First-principles data

- interstitial O₂ in amorphous InGaZnO_x (In:Ga:Zn = 2:1:2): HISS (remark: a learned potential made the glass; not checked against measurements; it may sooner change its charge at most sites; a lower hop is often missed; one hop doesn't show how mobile it is; the sites that gave a value needn't be typical) standard deviation over sites beside voids of the lowest single-hop barrier (charge 0, O2 moves to another place) 0.75 eV
- (H₂)_i in a-In₂O₃: HISS (remark: a learned potential made the glass; not checked against measurements) standard deviation over sites beside voids of the lowest single-hop barrier (charge 0, H2 moves to another place) 0.35 eV
- molecular O₂ interstitial defect in amorphous GaZnO (Ga/Zn = 5/1): HSE06 (relaxed in HSE06) (remark: a learned potential made the glass; not checked against measurements; it may sooner change its charge at most sites; a lower hop is often missed; one hop doesn't show how mobile it is) standard deviation over sites beside voids of the lowest single-hop barrier (charge 0, O2 moves to another place) 0.94 eV
- an interstitial O2 molecule in amorphous In-Ga-Zn oxide (In:Ga:Zn = 3:2:1): r²SCAN (remark: a learned potential made the glass; not checked against measurements; it may sooner change its charge at most sites; a lower hop is often missed; one hop doesn't show how mobile it is; the sites that gave a value needn't be typical) standard deviation over sites beside voids of the lowest single-hop barrier (charge 0, O2 moves to another place) 0.19 eV